First-principles data

PBEsol (partly with r²SCAN force constants) + T-matrix and Boltzmann transport run on α-aluminum oxide, vacancy on O's site, +2 charge state, excluding phonon scattering by free carriers, isotropic average (remark: the same calculation in r2SCAN missed its lab check on dopants that give free carriers; the defect's scattering is probably a little low; a lower structure may have been missed; this charge state may not be the stable one) finished: lattice thermal conductivity at 300 K (1e17 defects/cm³) = 36.5 W/(m K), lattice thermal conductivity at 300 K (1e18 defects/cm³) = 36.4 W/(m K), lattice thermal conductivity at 300 K (1e19 defects/cm³) = 35.6 W/(m K), lattice thermal conductivity at 300 K (1e20 defects/cm³) = 30.1 W/(m K), lattice thermal conductivity at 300 K (1e21 defects/cm³) = 16.2 W/(m K)
PBEsol (partly with r²SCAN force constants) + T-matrix and Boltzmann transport run on w-aluminum nitride, Fe incorporated on the Al sublattice (Fe_Al), defect conc. 1E20/cm3, q = +1, 4 unpaired e⁻, directional avg., excl. free-carrier scattering (remark: the same calculation in r2SCAN missed its lab check on dopants that give free carriers; the defect's scattering is probably a little low; leaves out scattering by the defect's spin or reorientation; the force constants are rough; sensitive to a small gap between the defect's levels) finished: lattice thermal conductivity at 300 K (free paths limited by boundaries to 20 nm) = 26.2 W/(m K), lattice thermal conductivity at 300 K (free paths limited by boundaries to 100 nm) = 50.6 W/(m K), lattice thermal conductivity at 300 K (free paths limited by boundaries to 1000 nm) = 79.7 W/(m K)
HSE06 (partly with r²SCAN force constants) + T-matrix and Boltzmann transport run on 4H-silicon carbide, Pt incorporated on the C sublattice (Pt_C), polytype 4H, cubic (k) C site, charge state +2, N_def = 1E20 cm^-3, direction-averaged, carrier scattering of phonons omitted (remark: the same calculation in r2SCAN missed its lab check on dopants that give free carriers; the defect's scattering is probably a little low; from a small supercell, whose images affect the defect strongly) finished: lattice thermal conductivity at 300 K (free paths limited by boundaries to 20 nm) = 23.9 W/(m K), lattice thermal conductivity at 300 K (free paths limited by boundaries to 100 nm) = 48.4 W/(m K), lattice thermal conductivity at 300 K (free paths limited by boundaries to 1000 nm) = 73.6 W/(m K)
PBEsol (partly with r²SCAN force constants) + T-matrix and Boltzmann transport run on monoclinic hafnia, Si incorporated on the Hf sublattice (Si_Hf), q = -2, defect density 1×10²⁰ cm⁻³, without phonon-carrier scattering, orientational average (remark: the same calculation in r2SCAN missed its lab check on dopants that give free carriers; the host's anharmonic force constants fit less well than usual) finished: lattice thermal conductivity at 300 K (with only the defect's mass change) = 12.3 W/(m K)
r²SCAN + T-matrix and Boltzmann transport run on wurtzite ZnO in P63mc, Sb on Zn's site, charge +1, no free-carrier scattering, 1e20 defects/cm³, averaged over directions (remark: this method missed its lab check on dopants that give free carriers; the defect's scattering is probably a little low) finished: lattice thermal conductivity at 300 K (free paths limited by boundaries to 20 nm) = 8.56 W/(m K), lattice thermal conductivity at 300 K (free paths limited by boundaries to 100 nm) = 13.6 W/(m K), lattice thermal conductivity at 300 K (free paths limited by boundaries to 1000 nm) = 17.8 W/(m K)
HSE06 (partly with r²SCAN force constants) + T-matrix and Boltzmann transport run on periclase (magnesia), Ge incorporated on the Mg sublattice (Ge_Mg), q = +2, n_def = 1 × 10²⁰ cm⁻³, no scattering by free carriers (remark: the same calculation in r2SCAN missed its lab check on dopants that give free carriers; the defect's scattering is probably a little low) finished: lattice thermal conductivity at 300 K (free paths limited by boundaries to 20 nm) = 16.7 W/(m K), lattice thermal conductivity at 300 K (free paths limited by boundaries to 100 nm) = 25.8 W/(m K), lattice thermal conductivity at 300 K (free paths limited by boundaries to 1000 nm) = 34.7 W/(m K)
HSE06 (partly with r²SCAN force constants) + T-matrix and Boltzmann transport run on rhombohedral indium gallium zinc oxide (ZnInGaO4) in R3m, Hf incorporated on the Ga sublattice (Hf_Ga), ordered structure, charge state +1, phonon-carrier scattering neglected, directionally averaged (remark: the same calculation in r2SCAN missed its lab check on dopants that give free carriers; the defect's scattering is probably a little low; the real, disordered material conducts heat much less well) finished: lattice thermal conductivity at 300 K (1e17 defects/cm³) = 25.4 W/(m K), lattice thermal conductivity at 300 K (1e18 defects/cm³) = 25.3 W/(m K), lattice thermal conductivity at 300 K (1e19 defects/cm³) = 24.9 W/(m K), lattice thermal conductivity at 300 K (1e20 defects/cm³) = 21.5 W/(m K), lattice thermal conductivity at 300 K (1e21 defects/cm³) = 12.8 W/(m K)
HSE06 (partly with r²SCAN force constants) + T-matrix and Boltzmann transport run on cubic carbon (C) in Fd-3m, substitutional Pt dopant (Pt_C), charge state +2, free-carrier scattering neglected (remark: the same calculation in r2SCAN missed its lab check on dopants that give free carriers; from a small supercell, whose images affect the defect strongly) finished: lattice thermal conductivity at 300 K (1e17 defects/cm³) = 2580 W/(m K), lattice thermal conductivity at 300 K (1e18 defects/cm³) = 2390 W/(m K), lattice thermal conductivity at 300 K (1e19 defects/cm³) = 1630 W/(m K), lattice thermal conductivity at 300 K (1e20 defects/cm³) = 515 W/(m K), lattice thermal conductivity at 300 K (1e21 defects/cm³) = 98.1 W/(m K)
PBEsol (partly with r²SCAN force constants) + T-matrix and Boltzmann transport run on germanium-I, C interstitial (C_i), q = +1, S = 1/2, n_def = 1 × 10²⁰ cm⁻³, no scattering by free electrons or holes (remark: the same calculation in r2SCAN missed its lab check on dopants that give free carriers; leaves out scattering by the defect's spin or reorientation; rough, as its electronic state depends on the k-points; the host's gap nearly or wholly closes in this functional; the force constants are rough; sensitive to a small gap between the defect's levels) finished: lattice thermal conductivity at 300 K (with only the defect's force-constant change, as if it had no mass) = 27.5 W/(m K)
HSE06 (partly with r²SCAN force constants) + T-matrix and Boltzmann transport run on 3C-gallium(III) phosphide, Ge incorporated on the Ga sublattice (Ge_Ga), q = +1, n_def = 1 × 10²⁰ cm⁻³, no scattering by free carriers (remark: the same calculation in r2SCAN missed its lab check on dopants that give free carriers; the defect's scattering is probably a little low) finished: lattice thermal conductivity at 300 K (free paths limited by boundaries to 20 nm) = 8.03 W/(m K), lattice thermal conductivity at 300 K (free paths limited by boundaries to 100 nm) = 21.9 W/(m K), lattice thermal conductivity at 300 K (free paths limited by boundaries to 1000 nm) = 57.5 W/(m K)
PBEsol (partly with r²SCAN force constants) + T-matrix and Boltzmann transport run on β-silicon nitride in P6_3/m, Al interstitial (Al_i), q = +3, n_def = 1 × 10²⁰ cm⁻³, no scattering by free carriers (remark: the same calculation in r2SCAN missed its lab check on dopants that give free carriers; the defect's scattering is probably a little low; this method makes the pure crystal's conductivity far too high) finished: lattice thermal conductivity at 300 K (perpendicular to c) = 69.4 W/(m K), lattice thermal conductivity at 300 K (along c) = 142 W/(m K)
HSE06 (partly with r²SCAN force constants) + T-matrix and Boltzmann transport run on α-gallium(III) oxide, C incorporated on the O sublattice (C_O), 1×10²⁰ cm⁻³ defects in the +4 charge state, C displaced on relaxation into an interstitial–vacancy-like pair, without phonon–carrier scattering (remark: the same calculation in r2SCAN missed its lab check on dopants that give free carriers; the defect's scattering is probably a little low) finished: lattice thermal conductivity at 300 K (perpendicular to c) = 8.53 W/(m K), lattice thermal conductivity at 300 K (along c) = 9.90 W/(m K)
HSE06 (partly with r²SCAN force constants) + T-matrix and Boltzmann transport run on zinc-blende Ge0.5Si0.5, Nb incorporated on the Ge sublattice (Nb_Ge), ordered structure, charge state +1, off-center Nb, free-carrier scattering neglected, defect concentration 1 × 10²⁰ cm⁻³ (remark: the same calculation in r2SCAN missed its lab check on dopants that give free carriers; from a small supercell, whose images affect the defect strongly; the real, disordered material conducts heat much less well) finished: lattice thermal conductivity at 300 K (free paths limited by boundaries to 20 nm) = 7.44 W/(m K), lattice thermal conductivity at 300 K (free paths limited by boundaries to 100 nm) = 14.3 W/(m K), lattice thermal conductivity at 300 K (free paths limited by boundaries to 1000 nm) = 25.3 W/(m K)
r²SCAN + T-matrix and Boltzmann transport run on zinc-blende gallium(III) arsenide in F-43m, Fe interstitial (Fe_i), q = +1, S = 3/2, without phonon–carrier scattering, n_def = 1×10²⁰ cm⁻³ (remark: this method missed its lab check on dopants that give free carriers; the defect's scattering is probably a little low; leaves out scattering by the defect's spin or reorientation) finished: lattice thermal conductivity at 300 K (free paths limited by boundaries to 20 nm) = 5.57 W/(m K), lattice thermal conductivity at 300 K (free paths limited by boundaries to 100 nm) = 10.6 W/(m K), lattice thermal conductivity at 300 K (free paths limited by boundaries to 1000 nm) = 16.8 W/(m K)
PBEsol (partly with r²SCAN force constants) + T-matrix and Boltzmann transport run on zinc-blende aluminum arsenide in F-43m, P incorporated on the Al sublattice (P_Al), q = +2, n_def = 1 × 10²⁰ cm⁻³, no scattering by free carriers (remark: the same calculation in r2SCAN missed its lab check on dopants that give free carriers) finished: lattice thermal conductivity at 300 K (with only the defect's mass change) = 70.2 W/(m K)
HSE06 (partly with r²SCAN force constants) + T-matrix and Boltzmann transport run on cubic boron nitride (BN) in F-43m, Si incorporated on the N sublattice (Si_N), q = +2, S = 3/2, without phonon–carrier scattering, n_def = 1×10²⁰ cm⁻³ (remark: the same calculation in r2SCAN missed its lab check on dopants that give free carriers; the defect's scattering is probably a little low; leaves out scattering by the defect's spin or reorientation; from a small supercell, whose images affect the defect strongly) finished: lattice thermal conductivity at 300 K (free paths limited by boundaries to 20 nm) = 55.4 W/(m K), lattice thermal conductivity at 300 K (free paths limited by boundaries to 100 nm) = 133 W/(m K), lattice thermal conductivity at 300 K (free paths limited by boundaries to 1000 nm) = 256 W/(m K)
r²SCAN + T-matrix and Boltzmann transport run on bixbyite indium(III) oxide in Ia-3, Ti incorporated on the In sublattice (Ti_In), In(C2) site, q = +1, without phonon-carrier scattering, n_def = 1e20 cm⁻³ (remark: this method missed its lab check on dopants that give free carriers; the defect's scattering is probably a little low) finished: lattice thermal conductivity at 300 K (with only the defect's force-constant change) = 12.8 W/(m K)
r²SCAN + T-matrix and Boltzmann transport run on rutile germania in P4_2/mnm, Y incorporated on the Ge sublattice (Y_Ge), -1 charge state, excluding phonon scattering by free carriers, isotropic average (remark: this method missed its lab check on dopants that give free carriers; the defect's scattering is probably a little low; rough, as an atom is too loosely held to be harmonic) finished: lattice thermal conductivity at 300 K (1e17 defects/cm³) = 53.5 W/(m K), lattice thermal conductivity at 300 K (1e18 defects/cm³) = 53.3 W/(m K), lattice thermal conductivity at 300 K (1e19 defects/cm³) = 51.3 W/(m K), lattice thermal conductivity at 300 K (1e20 defects/cm³) = 40.3 W/(m K), lattice thermal conductivity at 300 K (1e21 defects/cm³) = 18.7 W/(m K)
PBEsol (partly with r²SCAN force constants) + T-matrix and Boltzmann transport run on zinc-blende InP in F-43m, O on P's site, charge +1, no free-carrier scattering, 1e20 defects/cm³ (remark: the same calculation in r2SCAN missed its lab check on dopants that give free carriers; the change in the bonds probably reaches beyond the atoms calculated) finished: lattice thermal conductivity at 300 K (with only the defect's mass change) = 49.2 W/(m K)
r²SCAN + T-matrix and Boltzmann transport run on rutile SnO2 in P42/mnm, interstitial Fe, charge +3, 5 unpaired electrons, no free-carrier scattering, 1e20 defects/cm³, averaged over directions (remark: this method missed its lab check on dopants that give free carriers; the defect's scattering is probably a little low; leaves out scattering by the defect's spin or reorientation) finished: lattice thermal conductivity at 300 K (free paths limited by boundaries to 20 nm) = 8.44 W/(m K), lattice thermal conductivity at 300 K (free paths limited by boundaries to 100 nm) = 13.4 W/(m K), lattice thermal conductivity at 300 K (free paths limited by boundaries to 1000 nm) = 19.7 W/(m K)
r²SCAN + T-matrix and Boltzmann transport run on bromellite (beryllia), P incorporated on the Be sublattice (P_Be), q = +3, defect density 1×10²⁰ cm⁻³, without phonon-carrier scattering, orientational average (remark: this method missed its lab check on dopants that give free carriers; the defect's scattering is probably a little low) finished: lattice thermal conductivity at 300 K (with only the defect's force-constant change) = 158 W/(m K)
r²SCAN + T-matrix and Boltzmann transport run on diamond cubic silicon in Fd-3m, substitutional O dopant (O_Si), neutral charge state, relaxed off-site O, interstitial-vacancy-like configuration (remark: this method missed its lab check; rough, as it's largely extrapolated to long waves) finished: lattice thermal conductivity at 300 K (1e21 defects/cm³) = 15.8 W/(m K)
HSE06 (partly with r²SCAN force constants) + T-matrix and Boltzmann transport run on wurtzite GaN in P63mc, interstitial H, charge -1, no free-carrier scattering, 1e20 defects/cm³, averaged over directions (remark: the same calculation in r2SCAN missed its lab check on dopants that give free carriers; the defect's scattering is probably a little low) finished: lattice thermal conductivity at 300 K (with only the defect's force-constant change, as if it had no mass) = 158 W/(m K)